Computed values

NbN (space group P-6m2), interstitial Cr by PBEsol on r2SCAN geometries (remark: not checked against measurements) → dissolution energy of Cr, referenced to bulk Cr 7.59 eV
P on Ti's site in amorphous Ti42Si8N50, mean over sites by PBEsol on r2SCAN geometries (remark: not checked against measurements; a learned potential made the glass; sites were chosen for an easy hop of the host's atom) → energy barrier for hopping into an adjacent Ti vacancy 1.32 eV